{"compound": "monoclinic Fe2Pt3Ni", "space_group": "C2/m, no. 12", "method": "GGA-PBEsol", "bulk modulus K [GPa]": 232}
{"compound": "RbSiH2", "space_group": "C2", "method": "r2SCAN+SOC", "directionally averaged hole effective mass (harmonic mean) [m_0]": 2.247}
{"compound": "triclinic Ag2ScGaSSe3", "space_group": "P1, no. 1", "method": "PET-OMat-S (machine-learned potential)", "bulk modulus K [GPa]": 50}
{"compound": "monoclinic YLuF2Cl4", "space_group": "C2, no. 5", "method": "DD-r2SCANH", "calculated band gap [eV]": 7.85}
{"compound": "cubic Rh2ZnAl", "space_group": "Fm-3m, no. 225", "system": "ε_[001] = -1%, uniaxial", "method": "HISS", "remark": "without LO-TO splitting", "maximum zone-center phonon frequency (no LO-TO splitting) [1/cm]": 311}
{"compound": "tetragonal VMnGa", "space_group": "I4mm, no. 107", "system": "ε_[001] = -1.5%, uniaxial", "method": "r2SCAN meta-GGA", "average volume per atom [Å³ per atom]": 12.4}
{"compound": "monoclinic WAs2", "space_group": "C2/m, no. 12", "method": "GGA-PBEsol", "density of states within about 0.2 eV of the Fermi energy [states/eV per atom]": 0.385}
{"compound": "Nb2Ni", "space_group": "I4/mcm", "method": "HSE06 hybrid DFT", "Debye temperature from elastic wave velocities [K]": 352.2}
{"compound": "trigonal TlGa4AlP6", "space_group": "P3m1, no. 156", "method": "GFN1-xTB (tight binding)", "lowest ω_opt(Γ) (< 0 if imaginary) [1/cm]": 29.97}
{"compound": "tetragonal ZrTi2GeO8", "space_group": "I-4, no. 82", "method": "AM05", "calculated minimum direct energy gap [eV]": 2.431}
{"compound": "GaAl2As2Bi", "space_group": "I-4m2", "method": "PET-MAD-S 1.6 (machine-learned potential)", "formation energy [eV per atom]": -0.30}
{"compound": "rutile SnO2", "space_group": "P42/mnm, no. 136", "method": "rMGGAC", "calculated minimum direct energy gap [eV]": 2.265, "experiment": "band gap 3.5 eV (rutile)"}
{"compound": "CaAlIn5", "space_group": "P4/mmm", "method": "r2SCAN meta-GGA", "electron-phonon resistivity at 300 K [micro-ohm cm]": 15.7}
{"compound": "trigonal ScAlN2", "space_group": "P3m1, no. 156", "system": "-2.4% (0001) biaxial strain", "method": "GGA-PBEsol", "ΔE vs. the undeformed cell [meV atom⁻¹]": 11.33, "average in-plane stress (tensile positive) [GPa]": -6.411}
{"compound": "trigonal Ti3VC2P2", "space_group": "P3m1, no. 156", "method": "HSE06 hybrid DFT", "density of states within about 0.2 eV of the Fermi energy [states/eV per atom]": 0.325}
{"compound": "Ga2Se2Te", "space_group": "I41md", "method": "DSH", "calculated band gap [eV]": 3.05}